Calculations on TiMn7Ge4 in C2/m with DFT (LDA) (remark: doubtful: it includes the strain energy of another functional's geometry) yield a ΔH_mix relative to Mn2Ge (I4/mmm) and Ti2Ge (I4/mmm) of -8.855 meV/atom. With DFT-r2SCAN, we obtain for monoclinic Ti5Mn3Ge4 in C2/m (remark: doubtful: the cell and its end members may not have kept one structure) a ΔH_mix relative to Mn2Ge (I4/mmm) and Ti2Ge (I4/mmm) of -95.60 meV/atom.